Q: What does r²SCAN give for In2GaAs3 (space group P3m1)?
A: The E_form is -0.39 eV/atom.

Q: What does MACE-MPA-0+D3(BJ) (machine-learned potential) give for ZrBr₄ (space group P2/c)?
A: The E_form is -1.71 eV/atom.
Measurements on ZrBr4 (Pa-3) find a formation enthalpy of -760.7 kJ/mol, or -1.577 eV/atom (single crystal, 298.15 K, solution calorimetry).